First-principles data

## Ge–O bond cleavage in Ge(OH)₃-OGe(OH)₃ (a cluster model of GeO₂) by H₂SO₄ in aqueous solution, 3 further explicit waters, etchant at 1 mol/L, its parts already together, associative path
PBE0-D3(BJ)/SMD//B3LYP-D4 results
remark: this method missed its lab check; the change with temperature is unreliable
log10 of the Eyring rate per bond in s⁻¹ (80 °C, 1 mol/L of preassociated etchant): 6.0
log10 of the Eyring rate per bond in s⁻¹ (160 °C, 1 mol/L of preassociated etchant): 5.0

## water attack on Ge(OH)₃-Cl with Ge–Cl bond rupture in aqueous media, 3 further explicit waters, in pure water, associative path
LC-ωPBE-D3(BJ)/SMD//B3LYP-D4 results
remark: this method missed its lab check; the change with temperature is unreliable
log10 of the Eyring rate per bond in s⁻¹ (80 °C, in pure water): 6.5
log10 of the Eyring rate per bond in s⁻¹ (160 °C, in pure water): 5.9

## the aqueous cleavage of the Si-O bond of Si(OH)2F-OSiH3 (a cluster model of SiO2) by HCl, 3 further explicit waters, etchant at 1 mol/L, its parts already together, direct path with no adduct
r²SCAN-D4/SMD//B3LYP-D4 results
remark: this method missed its lab check; the change with temperature is unreliable
log10 of the Eyring rate per bond in s⁻¹ (80 °C, 1 mol/L of preassociated etchant): -2.1

## OH⁻-mediated Si–O bond scission in the SiO₂ model cluster Si(OSiH₃)(OH)F-OSiH₃ in water, 3 further explicit waters, etchant at 1 mol/L, associative path
LC-ωPBE-D3(BJ)/SMD//B3LYP-D4 results
remark: this method missed its lab check; the change with temperature is unreliable
log10 of the Eyring rate per bond in s⁻¹ (80 °C, 1 mol/L of etchant): 3.0

## the aqueous cleavage of the Si-O bond of Si(OH)2F-OSiH3 (a cluster model of SiO2) by OH⁻, 1 further explicit water, etchant at 1 mol/L, associative path
DLPNO-CCSD(T)/CBS//B3LYP-D4 plus ωB97M-V/SMD solvation results
remark: this method missed its lab check; the change with temperature is unreliable; with so few waters the separated reactants lie too high, so the etchant seems too reactive
log10 of the Eyring rate per bond in s⁻¹ (80 °C, 1 mol/L of etchant): 4.9

## the aqueous cleavage of the Si-N bond of SiF3-NHSiH3 (a cluster model of silicon nitride) by HF2⁻, 3 further explicit waters, etchant at 1 mol/L, associative path
DLPNO-CCSD(T)/CBS//B3LYP-D4 plus ωB97M-V/SMD solvation results
remark: this method missed its lab check; the change with temperature is unreliable; ωB97M-V's Si-N barriers are far below those from measured etch rates
log10 of the Eyring rate per bond in s⁻¹ (80 °C, 1 mol/L of etchant): 7.6

## water-induced Ga–As bond scission in aqueous Ga(OH)₂(H₂O)-AsH₂ (a molecular model of GaAs), 1 further explicit water, in pure water, hydrolysis
r²SCAN-D4/SMD//B3LYP-D4 results
remark: this method missed its lab check; the change with temperature is unreliable; the metal has fewer neighbors than in many solids, so may react far more easily than its film; the metal may hold too few waters; ωB97M-V's barriers on metals are below measured ones
log10 of the Eyring rate per bond in s⁻¹ (80 °C, in pure water): 2.7
log10 of the Eyring rate per bond in s⁻¹ (160 °C, in pure water): 3.2

## the aqueous cleavage of the Si-O bond of Si(OH)3-OGe(OH)3 (a cluster model of SiGe's oxide) by F⁻, 3 further explicit waters, etchant at 1 mol/L, associative path
LC-ωPBE-D3(BJ)/SMD//B3LYP-D4 results
remark: this method missed its lab check; the change with temperature is unreliable
log10 of the Eyring rate per bond in s⁻¹ (80 °C, 1 mol/L of etchant): 1.6

## wet-chemical oxidation of the Si-H bond in Si(OH)F₂-H with aqueous PAA (peracetic acid), 3 further explicit waters, etchant at 1 mol/L, multistep oxidation
PBE0-D3(BJ)/SMD//B3LYP-D4 results
remark: this method missed its lab check; the change with temperature is unreliable
log10 of the Eyring rate per bond in s⁻¹ (80 °C, 1 mol/L of etchant): 0.7

## the aqueous cleavage of the Si-H bond of Si(OH)F2-H by HF, 3 further explicit waters, etchant at 1 mol/L, associative path
PBE0-D3(BJ)/SMD//B3LYP-D4 results
remark: this method missed its lab check; the change with temperature is unreliable
log10 of the Eyring rate per bond in s⁻¹ (80 °C, 1 mol/L of etchant): 3.1

## the aqueous cleavage of the Si-N bond of Si(NH2)2(OH)-NH2 (a cluster model of silicon nitride) by HF, 3 further explicit waters, etchant at 1 mol/L, associative path
PBE0-D3(BJ)/SMD//B3LYP-D4 results
remark: this method missed its lab check; the change with temperature is unreliable; ωB97M-V's Si-N barriers are far below those from measured etch rates
log10 of the Eyring rate per bond in s⁻¹ (80 °C, 1 mol/L of etchant): 8.7

## F⁻-mediated splitting of GeH(SiH₃)₂-SiH₃ (SiGe model cluster) at its Ge–Si bond under aqueous conditions, 3 further explicit waters, etchant at 1 mol/L, direct path with no adduct
r²SCAN-D4/SMD//B3LYP-D4 results
remark: this method missed its lab check; the change with temperature is unreliable; ωB97M-V's barriers for Ge and SiGe are far above those from measured etch rates
log10 of the Eyring rate per bond in s⁻¹ (80 °C, 1 mol/L of etchant): -15.3

## the aqueous cleavage of the Si-O bond of Si(OH)3-OSi(OH)3 (a cluster model of SiO2) by OH⁻, 2 further explicit waters, etchant at 1 mol/L, associative path
PBE0-D3(BJ)/SMD//B3LYP-D4 results
remark: this method missed its lab check; the change with temperature is unreliable
log10 of the Eyring rate per bond in s⁻¹ (80 °C, 1 mol/L of etchant): 5.6

## Zr–O bond cleavage in ZrF₃-OZr(OH)₃ (a cluster model of ZrO₂) by HF together with H₃O⁺ in aqueous solution, 3 further explicit waters, etchant at 1 mol/L, its parts already together, a path on which the metal first binds the new group
ωB97M-V/C-PCM//B3LYP-D4 results
remark: this method missed its lab check; the change with temperature is unreliable; the metal has fewer neighbors than in many solids, so may react far more easily than its film; the metal may hold too few waters; ωB97M-V's barriers on metals are below measured ones; forms with a further bridge, which can be much lower, were left out
log10 of the Eyring rate per bond in s⁻¹ (80 °C, 1 mol/L of preassociated etchant): 3.0

## aqueous cleavage of the Si-C bond of Si(OH)3-C≡CH (a cluster model of a low-k film, as made or after a plasma) by water, 3 further explicit waters, in pure water, associative path
LC-ωPBE-D3(BJ)/SMD//B3LYP-D4 results
remark: this method missed its lab check; the change with temperature is unreliable
log10 of the Eyring rate per bond in s⁻¹ (80 °C, in pure water): -4.9
log10 of the Eyring rate per bond in s⁻¹ (160 °C, in pure water): -3.3

## the aqueous cleavage of the Si-Si bond of Si(SiH3)F2-SiH3 (a cluster model of silicon) by HCl, 3 further explicit waters, etchant at 1 mol/L, its parts already together, associative path
ωB97M-V/C-PCM//B3LYP-D4 results
remark: this method missed its lab check; the change with temperature is unreliable
log10 of the Eyring rate per bond in s⁻¹ (80 °C, 1 mol/L of preassociated etchant): -6.7